DFT results

When the (110) surface of HfZrAg (space group I4mm) (4.5 Å film) is calculated with PBEsol, the surface energy γ is 1.85 J m-2.

We ran HSE06 on Bi substituting for Ge (site 2 of 6) in Ge6Si5C (space group Pm) (1 in 12) and found that its density of states N(E) averaged over approximately E_F ± 0.4 eV is 0.102 states/eV per atom.

We ran HISS on the (11-20) PdAu3In3Sn3 surface (space group P3m1) (d_slab = 6.7 Å) (remark: doubtful: it includes the strain energy of another functional's geometry) and found that its surface energy γ is 0.78 J m-2.

We ran HSE06 on Pd2CuIn (space group I4/mmm) and found that its density of states N(E) averaged over approximately E_F ± 0.4 eV is 0.216 states/eV per atom.

When Zn3Sn2SiO9 (space group C2) is calculated with LMBJ (remark: doubtful), the harmonic mean of the directional hole effective masses is 2.198 m₀.

When the point defect Hf(Y) in a sheet of YI3 (substituted fraction x = 1/8) is calculated with HSE06, the substitution energy E_sub is 3.08 eV.

In the lab, bulk TaB2 (P6/mmm) shows a band gap of 0 eV (metallic, no gap). We ran PBEsol on the (10-11) hexagonal TaB2 surface (d_slab = 12.4 Å) and found that its calculated energy gap is 0.00 eV.

We ran r²SCAN+D3(BJ)-ATM+SOC on the point defect V(Ga)[0] in Cu4GaGe (space group C2/m) (simulation box of 24 atoms) and found that its density of states N(E) averaged over approximately E_F ± 0.4 eV is 0.278 states/eV per atom.